Computed values

ordered Ba0.5Sr0.25Ca0.25O2 [Immm]
functional: DFT-r2SCAN
remark: doubtful: the cell and its end members may not have kept one structure
alloy formation enthalpy from the Cmmm parent compounds BaSrO4 and BaCaO4: -5.504 meV/atom